Simulation summary

GaN(10-10) (clean surface), surface Ga atom (bonded to 3 N, and to 2 F of the adsorbate; level with the adsorbate-free surface's top heavy atom) beside intact adsorbed MoF6, coverage 1.01 × 10¹⁴ cm⁻² by r2SCAN+rVV10 → shortest bond length Ga-N 1.91 Å, longest bond length Ga-N 2.04 Å, shortest bond length Ga-F (to the adsorbate) 2.03 Å, longest bond length Ga-F (to the adsorbate) 2.04 Å